Computed values

Q: What does PBEsol give for P on the N site in Mo3Zn2N (P4132) (1 in 4)?
A: The substitution energy is 1.57 eV.

Q: What does PBEsol give for the (11-20) surface of Co3AgCu2 (P3m1) (6.4 Å film)?
A: The magnetic moment is 0.87 μB/atom.

Task: estimate the LDA result for a (100) film of NiHfAs2 (about 10 Å thick (on the ordered crystal's own axes), with Bi for the outermost As).
Answer: density of states within about 0.2 eV of the Fermi level 0.656 states/eV per atom

Q: What does PET-OMat-S (machine-learned potential) give for Sc8Fe2InGa5 (I4/mmm)?
A: The transverse speed of sound in a polycrystal is 2.883 km/s and the elastic Debye temperature is 361.5 K.

Task: estimate the r2SCAN result for PbAl2ZrO6 (10-10) (P-3m1) (6.0 Å film).
Answer: surface energy 0.33 J/m2

Q: What does r²SCAN+SOC give for Zr2AuAl2 (100) (P4/mbm) (9.8 Å film)?
A: The work function is 3.81 eV.

Q: What does BEEF-vdW give for a (101) film of BaMgAu (about 12 Å thick (on the ordered crystal's own axes))?
A: The work function is 3.58 eV.

Task: estimate the r2SCAN result for Lu on the Y site (15-fold site) in Y5Si3 (P63/mcm) (1 in 20).
Answer: density of states within about 0.4 eV of the Fermi level 0.557 states/eV per atom

Task: estimate the HSE06 result for neutral Zn on the Se site (site 3 of 3) in Y6ZnSe5 (C2/m) (36-atom cell).
Answer: density of states within about 0.4 eV of the Fermi level 0.306 states/eV per atom

Task: estimate the HSE06 result for Hf5ZrAlAs2 (Amm2).
Answer: density of states within about 0.4 eV of the Fermi level 0.256 states/eV per atom and energy of mixing from Zr6AlAs2 and Hf6AlAs2 in the P-62m structure 12.57 meV/atom

Q: What does LC-ωPBE give for Cd substituting for Hg (next to 4 Te) in Hg2SeTe (R3m) (1 in 16)?
A: The theoretical widest gap near the Fermi level is 3.716 eV and the theoretical gap between filled and empty levels is 3.716 eV.

Q: What does AM05 give for Zr on the Ta site (site 1 of 2) in TiTaC (R3m) (1 in 8) (remark: doubtful: it includes the strain energy of another functional's geometry)?
A: The substitution energy is 0.02 eV.